Si adatom on MoSi2(103) (C11b, Mo/Si-terminated), ideal bulk-truncated surface by RPBE + transition-state theory with r2SCAN vibrations (remark: the same calculation in r2SCAN missed its lab check on pure metals' adatoms; this ideal face wouldn't be stable in equilibrium) → log10[Dd (cm²/s)] along [010] at T = 300 °C -7.5
the Si vacancy on Si-terminated C11b WSi2(112), top atoms shifted to the lowest form found in the cut's own cell by PBEsol + transition-state theory with r2SCAN vibrations (remark: the same calculation in r2SCAN missed its lab check on pure metals' adatoms; may depend on the cell's size; this form of the face wouldn't be stable in equilibrium) → log10[Dd (cm²/s)] along [11-1] at T = 300 °C -10.8
Zr adatom on the Si-terminated C49 ZrSi2(130) surface, bulk-terminated, minimum-surface-energy termination by PBEsol + transition-state theory with r2SCAN vibrations (remark: the same calculation in r2SCAN missed its lab check on pure metals' adatoms; its lowest form is Si vacancy plus Si adatom plus Zr adatom; a lower path may exist; may depend on the cell's size; uses lower magnetic states in which it wasn't relaxed; this ideal face wouldn't be stable in equilibrium) → base-10 logarithm of the defect diffusion coefficient (cm²/s) across [001] at 300 °C -22.9, log10 of the mass-transfer surface diffusivity δs·Ds in cm^3/s across [001] at 100 °C, stoichiometric composition -67.7, log10 of the mass-transfer surface diffusivity δs·Ds in cm^3/s across [001] at 300 °C, stoichiometric composition -46.7, log10 of the mass-transfer surface diffusivity δs·Ds in cm^3/s across [001] at 400 °C, stoichiometric composition -40.9